{"formula": "clean (100) surface of TiN", "case": "reaction RuO4 → RuO3* + O* at a full inhibitor layer of benzenethiol (bound by PhSH → C6H5S* + ½ H2; 2.8 per nm²), less one molecule per cell,, cell footprint 1.78 nm², gas pressure set to 10 Pa", "xc": "transition-state theory on optB88-vdW//r2SCAN+rVV10", "remark": "not checked against measurements; from a constrained structure, not a true saddle; other bonds change too; the inhibitors move aside, over an unknown barrier; with estimated vibrations", "log10 of the backward rate constant (s⁻¹) at 250 °C": 8.7}
{"formula": "perovskite-phase CaTiO₃", "case": "Pm phase under (001) epitaxial strain of -1%, referred to pseudocubic axes a ≤ b", "xc": "PBEsol on r2SCAN+rVV10 geometries", "remark": "this method missed its lab check", "high-frequency dielectric constant along a": 6.26, "high-frequency relative permittivity ε∞ in the b direction": 6.26, "high-frequency relative permittivity parallel to the c axis": 6.15}
{"formula": "In₂O₃ in the amorphous phase", "case": "In atom (bonded to 5 O; 2.51 Å from the defect) at interstitial H (charge +1; as a hydroxyl; nearest metals In at 2.5 Å, In at 2.5 Å, In at 2.7 Å, In at 2.8 Å and In at 2.9 Å)", "xc": "r2SCAN", "remark": "such values missed their lab check, which had only other elements; a learned potential made the glass", "indium-115 quadrupolar coupling C_Q [MHz]": 172, "EFG asymmetry parameter η": 0.29}
{"formula": "rhombohedral calcium silicide (CaSi₂)", "sg": "R-3m", "case": "antisite Ca on the Si sublattice, 6c Si position, closest atom Si at 2.43 Å", "xc": "PBEsol + defect scattering theory", "remark": "not checked against measurements; may not be converged with the cell's size", "direction-averaged residual resistivity per atomic percent in the dilute limit [μΩ cm per at.%]": 40.5}
{"formula": "hydroxylated α-Al2O3(0001), with 15.3 bridging OH per nm²", "case": "reaction O-H* + Hf(NEt2)4 → O-Hf(NEt2)3* + HNEt2 (first ligand exchange), 1.37 nm² cell", "xc": "r2SCAN+rVV10", "remark": "other bonds change too", "product-state bond length of the newly formed Hf–O bond [Å]": 1.99}
{"formula": "2-butyne adsorbed on bare Cu(111)", "case": "coverage 1.14 × 10¹⁴ cm⁻², molecular state", "xc": "rev-vdW-DF2", "shortest C-Cu bond length between adsorbate and surface [Å]": 2.07}
{"formula": "wurtzite GaN", "sg": "P6₃mc", "case": "Cr-on-Ga substitution, global-minimum configuration found for each charge state", "xc": "DD-r2SCAN", "remark": "not checked against measurements", "trap level Et − Ev (+1/0) [eV]": 2.19, "dε(+1/0)/dP, referenced to the VBM [meV/GPa]": 12, "pressure coefficient of the (+1/0) transition level relative to the conduction band, as depth below the CBM [meV/GPa]": 25}
{"formula": "bare Ru(0001) slab", "case": "N atom (in C8H24N4Ta; bonded to 2 C and Ta, and to Ru of the surface; N-C 1.46 to 1.47 Å, N-Ta 2.08 Å, N-surface Ru 2.25 Å) of reacted Ta(NMe2)5 (split into C8H24N4Ta (on Ru) and C2H6N (on Ru)), surface concentration Γ = 0.99 nm⁻²", "xc": "r2SCAN ΔSCF on r2SCAN+rVV10 geometries", "remark": "not checked against measurements; other products may be lower", "ΔEB(N 1s) relative to the site-averaged EB of N bound to 2 C and Ta in PDMAT vapor, after adding the adsorbate-free surface's work function [eV]": 1.13, "initial-state part of the N 1s shift (relative to N bonded to 2 C and Ta in gaseous Ta(NMe2)5, the mean over its unlike such atoms, after adding the adsorbate-free surface's work function) [eV]": 3.28, "final-state (screening) part of the N 1s shift (relative to N bonded to 2 C and Ta in gaseous Ta(NMe2)5, the mean over its unlike such atoms, after adding the adsorbate-free surface's work function) [eV]": -2.15}
{"formula": "the reaction Rh(CH3CH(CH2)CH3)Cl2* + H* → RhCl2* + CH3CH(CH3)CH3* on Al/Rh-terminated RhAl(110)", "xc": "r2SCAN+rVV10//rev-vdW-DF2", "remark": "the same calculation in rev-vdW-DF2 missed its lab check", "Ea relative to separately adsorbed reactants [eV]": 0.77}
{"formula": "Cs adatom on free-standing 1H-MoS₂ monolayer with a Mo monovacancy", "xc": "rev-vdW-DF2 on r2SCAN+rVV10 geometries", "remark": "not checked against measurements", "energy barrier for passing through the monolayer from the landing site [eV]": 5.42}
{"formula": "ZnO (P63mc) with Sn on 6.25% of the Zn sites (2.6×10²¹ cm⁻³)", "case": "periodic array of neutral dopants, at the undoped r2SCAN lattice, no spin-orbit coupling", "xc": "LAK on r2SCAN geometries", "remark": "not checked against measurements; one dopant per cell can't show mixed charge states", "number of delocalized host-band carriers per dopant atom": 0.00}
{"formula": "Al substituting for Hf paired with an O vacancy at the 180° domain wall on (100) in polar orthorhombic (Pca2₁) HfO₂", "case": "with the tetragonal pattern reversed and the polar layers in register, charge +1, defect at (0, 0, 0) and (0.25, -0.25, 0.25) of the non-polar parent's cell, 3-fold O site, one defect per 51 Å² of wall", "xc": "HSE06 on r2SCAN+rVV10 geometries", "remark": "not checked against measurements; the defect changes its form as the wall passes; a layer can be half reversed, so the wall's places are only nominal; the wall slides freely from some places; the wall is held partway through a step, so it depends on the defects' spacing; uncorrected for its images' field, which can attract the wall", "binding energy of the defect to the domain wall, positive for attraction [eV]": 1.139}
{"formula": "InGaZnO₄ in the amorphous phase", "case": "O atom (neighbours Ga at 1.85 Å (which has 4 O), Ga at 1.96 Å (5 O), In at 2.16 Å (5 O)), pristine, quenched model 1, 1 eV broadening, energies calibrated against the measured ZnO peak", "xc": "LAK with a full core hole on r2SCAN geometries", "remark": "such values missed their lab check; a learned potential made the glass", "O K-edge absorption onset at a cross section of 0.25 Mb [eV]": 532.37, "normalized first moment of the O K-edge XAS spectrum over 528–548 eV [eV]": 538.56, "O K-edge NEXAFS peak position (1st of 2) [eV]": 534.2, "photon energy of O K-edge absorption peak 2 of 2 [eV]": 543.4}
{"formula": "gaseous Fe(triaz)2", "case": "triaz: 1,3-diisopropyltriazenido", "xc": "PBE0-D3(BJ)", "total dipole moment [D]": 0.01, "E(HOMO) [eV]": -5.83, "calculated HOMO–LUMO gap [eV]": 4.76, "zero-point vibrational correction [kJ/mol]": 1069.8, "standard molar entropy S°_m(298 K) [J/(mol K)]": 730, "calculated harmonic wavenumber of the strongest IR absorption band [cm⁻¹]": 1394}
{"formula": "dissociative electron capture by gaseous SiFClI to give SiFCl⁻ and atomic iodine", "xc": "B2GP-PLYP-D3(BJ)//ωB97X-D3(BJ)", "remark": "not checked against measurements", "thermochemical threshold at 0 K [eV]": 0.59}
{"formula": "a-InGaO (In:Ga = 3:1)", "case": "In atom (neighbours O at 2.10, 2.10, 2.12, 2.17 and 2.21 Å; nearest metal In at 3.17 Å; 2.52 Å from the defect) at an O vacancy (charge +2; the missing O was bonded to 3 In and 1 Ga; nearest metals Ga at 1.9 Å, In at 2.3 Å, In at 2.5 Å, In at 2.5 Å and In at 3.4 Å)", "xc": "r2SCAN ΔSCF", "remark": "not checked against measurements; a learned potential made the glass; includes a lasting rearrangement of the glass; without the cell's charged background, about 0.2 eV higher per unit of positive charge", "In 3d XPS binding energy shift vs. the mean over In atoms in the defect-free film [eV]": 0.15}
{"formula": "tetragonal Ru₂Al₃ intermetallic", "sg": "I4/mmm", "case": "anti-site disordering, long-range order parameter S = 0.50, with 1 fully ordered and 0 fully disordered", "xc": "PBEsol", "remark": "a cell changed shape, which a film might not allow", "r.m.s. atomic displacement √⟨u²⟩ relative to the lattice sites [Å]": 0.33, "largest principal strain against the perfect crystal at equal volume (in any cell, uncertain by up to 2 points) [%]": 5.4}
{"formula": "α-cristobalite SiO2(101) with 4.9 single silanols per nm²", "case": "recoil ejection of H from the surface, individual trajectory of hydrogen recoiling perpendicularly outward from the very top of the slab, initial kinetic energy 7.426 eV, 1 H–O bond to the surface, 0 K, 1.63 nm² cell", "xc": "r2SCAN molecular dynamics", "ΔE_pot at 1.46 fs [eV]": 0.95, "ΔE_pot at 3.12 fs [eV]": 3.09, "ΔE_pot at 5.22 fs [eV]": 4.67, "ΔE_pot at 9.16 fs [eV]": 5.32, "ΔE_pot at 14.97 fs [eV]": 5.59}
{"formula": "monoclinic HfO₂", "case": "O self-interstitial, M_tot = 0 μ_B at q = 0, M_tot = 1 μ_B at q = -1", "xc": "HISS", "remark": "one charge is never the lowest (negative U)", "generalized coordinate change ΔQ, charge states 0/-1 [amu^½ Å]": 6.54, "largest atomic displacement between the 0 and -1 charge states [Å]": 1.03}
{"formula": "gaseous TiCl2Br2", "case": "name: dibromodichlorotitanium", "xc": "CCSD(T)//ωB97X-D3(BJ)", "remark": "not checked against measurements", "adiabatic IE [eV]": 10.53}
{"formula": "cubic Ir", "sg": "Fm-3m", "case": "randomly distributed Si_Ir substitutional defects, 5.8 for every 100 atomic sites of the perfect crystal", "xc": "LDA on PBEsol geometries", "DOS at EF [states/(eV atom)]": 0.87}
{"formula": "In-Ga-Zn oxide (amorphous, 4:1:1 metal atomic ratio)", "case": "In atom (bonded to 4 O; 3.53 Å from the defect) at an O vacancy (charge 0; the missing O was bonded to 3 In; nearest metals In at 1.5 Å, In at 1.9 Å, In at 2.9 Å, In at 3.5 Å and In at 3.7 Å)", "xc": "r2SCAN", "remark": "not checked against measurements; a learned potential made the glass; the structure isn't a minimum in HSE06; with the core hole its sign may differ", "In 1s binding energy shift without final-state effects, relative to the In average in the defect-free film [eV]": 0.70, "initial-state In 1s core-level binding energy shift relative to the same atom in the defect-free structure [eV]": 0.01}
{"formula": "SiHF₃* ⟶ SiHF₂* + F* at the Ni-terminated (100) facet of δ-phase Ni₂Si (lattice constants b < a < c)", "xc": "r2SCAN+rVV10//rev-vdW-DF2", "remark": "the same calculation in rev-vdW-DF2 missed its lab check; it probably has a faster way to split", "reaction barrier measured from the adsorbed reactant [eV]": 0.91, "Ea,app (from the gas-phase reactant) [eV]": -0.45}
{"formula": "interstitial H near the SiO₂/Si₀.₅Ge₀.₅(001) interface, with the Si₀.₅Ge₀.₅ strained to Si", "case": "Si₀.₅Ge₀.₅ side of interface 1 at 8.4 Å, 1 Ge + 1 Si bonded (q = +1) and 1 Si bonded (q = -1)", "xc": "r2SCAN", "remark": "one site in one model; one charge is only metastable; the same calculation in HSE06 missed its lab check", "ε(0/-1) − E_VBM, Si₀.₅Ge₀.₅ [eV]": -0.17}
{"formula": "H interstitial in amorphous In-Ga-O (In:Ga = 1:2)", "case": "realization no. 7 of the 180-atom cell", "xc": "HSE06 + transition-state theory with r2SCAN prefactors", "remark": "a learned potential made the glass; the activation energy is too high, to judge by measurements", "log₁₀ Dq (cm² s⁻¹), q = +1, at 100 °C": -19.0, "log₁₀ Dq (cm² s⁻¹), q = +1, at 200 °C": -15.4, "log₁₀ Dq (cm² s⁻¹), q = +1, at 300 °C": -13.0, "log₁₀ Dq (cm² s⁻¹), q = +1, at 400 °C": -11.4}
{"formula": "Si(100)-(2×1):H with one H per dimer atom", "case": "tricarbonyl(cycloheptatriene)molybdenum adsorbed, lateral cell area: 1.18 nm²", "xc": "rev-vdW-DF2//r2SCAN+rVV10", "remark": "not checked against measurements", "molecular adsorption energy (negative if bound) [eV]": -0.52}
{"formula": "gas-phase reaction Ag(OEt) → Ag(OH) + C2H4", "xc": "ωB97M-V//PBE0-D3(BJ)", "remark": "not checked against measurements", "reaction enthalpy ΔHr at T = 298 K [kJ/mol]": 54.1, "reaction Gibbs energy, ΔrG, at T = 298 K and p = 1 bar [kJ/mol]": 11, "reaction Gibbs energy, ΔrG, at T = 500 K and p = 1 bar [kJ/mol]": -20, "reaction Gibbs energy, ΔrG, at T = 700 K and p = 1 bar [kJ/mol]": -50}
{"formula": "amorphous In-Ga-Zn oxide (In:Ga:Zn = 4:2:3)", "case": "O atom (bonded to 4 In; 3.71 Å from the defect) at an O vacancy holding one H (charge +1; as H on metal; the missing O was bonded to 2 In and 2 Zn; nearest metals Zn at 1.8 Å, Zn at 1.9 Å, In at 2.0 Å, In at 2.6 Å and In at 3.7 Å)", "xc": "r2SCAN", "remark": "not checked against measurements; a learned potential made the glass; without the cell's charged background, about 0.2 eV higher per unit of positive charge; with the core hole its sign may differ", "O 1s binding energy shift without final-state effects, relative to the O average in the defect-free film [eV]": 0.43, "initial-state O 1s core-level binding energy shift relative to the same atom in the defect-free structure [eV]": 0.18}
{"formula": "gas-phase reaction WF6 + SiH3NHSiH3 → W(N(SiH3)2)F5 + HF", "case": "second reactant: a molecular model of an imide bridge; surface modeled: silicon nitride", "xc": "transition-state theory with Eckart tunneling on PBE0-D3(BJ)//ωB97X-D3(BJ)", "remark": "not checked against measurements", "log10 of the high-pressure-limit rate constant (cm³ molecule⁻¹ s⁻¹) at 100 °C": -30.7, "log10 of the high-pressure-limit rate constant (cm³ molecule⁻¹ s⁻¹) at 200 °C": -27.5, "log10 of the high-pressure-limit rate constant (cm³ molecule⁻¹ s⁻¹) at 300 °C": -25.3, "log10 of the high-pressure-limit rate constant (cm³ molecule⁻¹ s⁻¹) at 400 °C": -23.8}
{"formula": "Ru(CH3)Cl3 adsorbed on Al-terminated RuAl(100)", "xc": "RPBE//rev-vdW-DF2", "remark": "the same calculation in rev-vdW-DF2 missed its lab check", "formation energy relative to Ru(s), CH₄(g), HCl(g) and H₂(g) [eV]": -2.17}
{"formula": "B-doped silica glass with B/Si = 4/15 (simulated as Si₃₀B₈O₇₂)", "case": "reaction B-O + H2O → B-OH + H-O of one molecule with one B-O bond, local environment of one typical 1.36 Å bond: 3 O around the attacked B, 1 B and 1 Si around the departing O, with a 125° bond angle at the latter", "xc": "rev-vdW-DF2 on r2SCAN+rVV10 geometries", "remark": "not checked against measurements; the glass is a bond-switching model", "ΔE(free molecule + empty glass → pre-reaction complex) [eV]": -0.37}
{"formula": "polar orthorhombic (Pca21) Hf₀.₅Zr₀.₅O₂ with Al on 6.25% of the cation sites and compensating vacancies on 1.56% of the O sites", "case": "(001) film, -1% biaxial strain, Hf₁₅Zr₁₅Al₂O₆₃ SQS cell, homogeneous polarization switching with polar and spacer layers interchanged", "xc": "r2SCAN", "remark": "not checked against measurements", "energy barrier for polarization reversal [meV per formula unit]": 38.9, "ΔE(reversed − initial), same dopant site occupancy [meV per formula unit]": 24.5, "half the switched polarization along c [μC cm⁻²]": 43.2}